Calculated properties

| compound | symmetry | system | functional | volume [Å³/atom] |
|---|---|---|---|---|
| Zr2Zn3Al3 | Pmmm | - | GAM | 16.8 |
| NiAgCu6 | Pmm2 | - | HSE | 12.6 |
| ZrPd2Cu | I4/mmm | -3% biaxial strain in the (110) plane | r²SCAN | 15.0 |
| ZrTi2Pt3Si3 | P3m1 | +2% biaxial strain in the (0001) plane | HSE | 17.8 |